[OFR2] AlB2-type UB2: DOS within ~0.2 eV of EF = 0.927 states/eV per atom, Fermi-surface average of vF = 2.543 10⁵ m/s
[HSE06] Zr6GeBi2(10-10) (P-62m), 6.6 Å thick film (remark: doubtful: the average over energy may be far from the value at the Fermi level itself, and can even change the other way): DOS within ~0.2 eV of EF = 0.557 states/eV per atom
[HSE06] Y6Sb5Se(010) (C2/m), 19.2 Å thick film: DOS within ~0.2 eV of EF = 0.226 states/eV per atom
[r²SCAN] In4SbSe3(100) (I4/mmm), 5.9 Å thick film: DOS within ~0.2 eV of EF = 0.256 states/eV per atom
[HSE06] MoRu2(0001) (P63/mmc), 13.0 Å thick film: DOS within ~0.2 eV of EF = 0.764 states/eV per atom
[r²SCAN+rVV10] WCo2Al(110) (P4/mmm), 9.6 Å thick film: DOS within ~0.2 eV of EF = 0.707 states/eV per atom
[r²SCAN+D3(BJ)-ATM] PdNb2Te6 (C2/m), 2D sheet, 2 monolayers: DOS within ~0.2 eV of EF = 0.274 states/eV per atom
[r²SCAN+SOC] Ti2Se(100) (C2/m), 6.9 Å thick film: DOS within ~0.2 eV of EF = 1.170 states/eV per atom
[r²SCAN+SOC] CuTiGe(11-20) (P63mc), 4.1 Å thick film: DOS within ~0.2 eV of EF = 0.883 states/eV per atom
[r²SCAN] Sr2AgAl (P21/m), (010) surface, 4.7 Å film: DOS within ~0.2 eV of EF = 0.781 states/eV per atom
[HSE06] WRuNi2(100) (I-4m2), 5.5 Å thick film: DOS within ~0.2 eV of EF = 0.704 states/eV per atom
[LDA] Y6N5F, (010)-oriented slab, t_film ≈ 10 Å, surface ∥ parent {110}_cubic: DOS within ~0.2 eV of EF = 0.285 states/eV per atom
[r²SCAN] Au4Ag5In(100) (C2/m), 14.5 Å thick film: DOS within ~0.2 eV of EF = 0.273 states/eV per atom
[PBEsol] Pb2CdSeTe2 (Imm2): DOS within ~0.2 eV of EF = 0.115 states/eV per atom
[PBEsol] Sr2Ca2Zn3 (R-3m): DOS within ~0.2 eV of EF = 0.750 states/eV per atom
[vdW-DF-cx] CaLa2Ni2(110) (Cmmm), 12.1 Å thick film: DOS within ~0.2 eV of EF = 1.086 states/eV per atom
[vdW-DF-C09] Ru2RhNi2Al5 (P4mm): DOS within ~0.2 eV of EF = 0.458 states/eV per atom
[LDA] Ni4CuAl3 (P4/mmm): DOS within ~0.2 eV of EF = 0.468 states/eV per atom
[r²SCAN+D3(BJ)+SOC] HfGe (Cmcm), (110) surface, 10.4 Å film: DOS within ~0.2 eV of EF = 0.503 states/eV per atom
[PBEsol] Cu5In (P-62m): DOS within ~0.2 eV of EF = 0.299 states/eV per atom
[r²SCAN+rVV10] CoPtCuAl5(110) (P4mm), 10.0 Å thick film: DOS within ~0.2 eV of EF = 0.350 states/eV per atom, spin polarisation near the Fermi level = 2.75 %, maximum spin magnetic moment on a single atom = 1.191 μ_B
[HSEsol] Hf2RuZn(110) (P4/mmm), 13.6 Å thick film: DOS within ~0.2 eV of EF = 0.396 states/eV per atom
[HSE06] Nb4CrN5 (I4/m), (100) surface, 13.7 Å film: DOS within ~0.2 eV of EF = 0.253 states/eV per atom, spin polarisation near the Fermi level = -5.30 %, maximum spin magnetic moment on a single atom = 2.638 μ_B
[r²SCAN] ScFe4Si2(001) (P42/mnm), 9.3 Å thick film: DOS within ~0.2 eV of EF = 0.799 states/eV per atom, spin polarisation near the Fermi level = -20.79 %, maximum spin magnetic moment on a single atom = 2.635 μ_B
[r²SCAN+rVV10] CrMoCN(11-20) (P-3m1), 5.5 Å thick film (remark: doubtful): DOS within ~0.2 eV of EF = 0.459 states/eV per atom, spin polarisation near the Fermi level = 18.53 %
[r²SCAN+D3(BJ)] Hf2TaTe6 (C2/m), sheet, 2 layers: DOS within ~0.2 eV of EF = 0.409 states/eV per atom
[SG4] TaNbNi(100) (Fddd), 5.0 Å thick film: DOS within ~0.2 eV of EF = 1.283 states/eV per atom
[HSE06] ThCuPO(101) (P4/nmm), 10.5 Å thick film: DOS within ~0.2 eV of EF = 0.038 states/eV per atom
[r²SCAN] VRh3(0001) (P63/mmc), 12.8 Å thick film: DOS within ~0.2 eV of EF = 1.022 states/eV per atom
[WC] Mg3Y3Rh2Zn (P-62m): DOS within ~0.2 eV of EF = 0.627 states/eV per atom
[WC] LaAuGaAl2 (Imm2), (100) surface, 6.5 Å film (remark: doubtful): DOS within ~0.2 eV of EF = 0.526 states/eV per atom
[PBEsol] Nb2CuSi2 (Immm): DOS within ~0.2 eV of EF = 0.450 states/eV per atom, Hill shear modulus = 110.2 GPa, E_VRH = 279.1 GPa, ν_VRH = 0.266, longitudinal wave velocity of the polycrystalline aggregate = 6.985 km/s, transverse wave speed cT in a polycrystalline solid = 3.945 km/s